the bond scission of adsorbed OSiO that gives SiO* and O* on iridium (111) was studied in rev-vdW-DF2, where its Si-O separation at the saddle point for the dissociating bond equals 2.14 angstrom, its imaginary frequency of the transition state (magnitude, rigid slab) equals 228 cm^-1, its net adsorbate charge at the transition state from Bader analysis equals -0.10 e and its zero-point vibrational energy correction to the forward reaction barrier equals -0.05 eV.
the reaction Si(CH3)(OCH(CH2N(CH3)2)(CH3))* → dmap* + SiCH3* on Cu(111) (dmap: 1-dimethylamino-2-propoxide) was studied in rev-vdW-DF2, where its Si-O separation at the saddle point for the dissociating bond equals 2.68 angstrom, its imaginary frequency of the transition state (magnitude, rigid slab) equals 97 cm^-1, its net adsorbate charge at the transition state from Bader analysis equals -0.15 e and its zero-point vibrational energy correction to the forward reaction barrier equals -0.04 eV.